Simulation summary

## Sc8RuCu2 (C2/m), (110) surface, 8.9 Å film
r2SCAN meta-GGA results
surface energy per unit area: 1.6 J/m2

## InZn₂LaMg(100) surface (I4̄m2), 4.4 Å film
MS0 results
remark: doubtful: it includes the strain energy of another functional's geometry
surface energy per unit area: 1.1 J/m2

## Bi₂Sb₂Te₃(112̄0) surface (R3̄m), 10.9 Å film
rSCAN results
remark: doubtful: it includes the strain energy of another functional's geometry
surface energy per unit area: 0.4 J/m2

## NiIr₄(0001) surface (R3̄m), 10.7 Å film
DFT (PBEsol) results
surface energy per unit area: 2.8 J/m2

## WV₂(101̄0) surface (P3̄m1), 11.0 Å film
DFT-LDA results
remark: doubtful: it includes the strain energy of another functional's geometry
surface energy per unit area: 3.3 J/m2

## InGeTe3 (P21/m), (010) surface, 6.4 Å film
r2SCAN+D3(BJ)+SOC results
remark: doubtful: it includes the strain energy of another functional's geometry
surface energy per unit area: 0.4 J/m2

## Sc3Cu (Immm), (010) surface, 7.1 Å film
vdW-DF2 results
remark: doubtful: it includes the strain energy of another functional's geometry
surface energy per unit area: 1.0 J/m2

## ScLiK₂Cl₆(100) surface (I4/m), 6.9 Å film
r2SCAN+rVV10 results
surface energy per unit area: 0.3 J/m2